We ran PET-OMat corrected by r2SCAN+rVV10, by classical dynamics on NaErCl4 (P2/c) (element: Na, temperature: 600, vacancies: 2) (remark: an upper limit) and found that its log₁₀ of the sodium self-diffusion coefficient (or its upper limit) from molecular dynamics with a DFT-corrected interatomic potential at 600 K with 2% of Na sites vacant is -7.36 cm²/s and its log₁₀ σ_Na (ionic, 600 K, 2% of Na sites vacant, value or upper limit) is -2.72 log₁₀ of S/cm. We ran PET-MAD corrected by r2SCAN, by classical dynamics on NaBH3 (P63mc) (element: Na, temperature: 600, vacancies: 2) and found that its log₁₀ of the sodium self-diffusion coefficient (or its upper limit) from molecular dynamics with a DFT-corrected interatomic potential at 600 K with 2% of Na sites vacant is -6.48 cm²/s, its log₁₀ σ_Na (ionic, 600 K, 2% of Na sites vacant, value or upper limit) is -1.60 log₁₀ of S/cm and its Na diffusion activation energy Ea (2% of Na sites vacant, MD with a DFT-corrected MLIP) is 0.27 eV. When RhNa₂KH₄ (I4/m, #87) (element: Na, temperature: 600, vacancies: 2) is calculated with PET-MAD corrected by r2SCAN, by classical dynamics (remark: an upper limit), the log₁₀ of the sodium self-diffusion coefficient (or its upper limit) from molecular dynamics with a DFT-corrected interatomic potential at 600 K with 2% of Na sites vacant is -7.22 cm²/s and the log₁₀ σ_Na (ionic, 600 K, 2% of Na sites vacant, value or upper limit) is -2.52 log₁₀ of S/cm.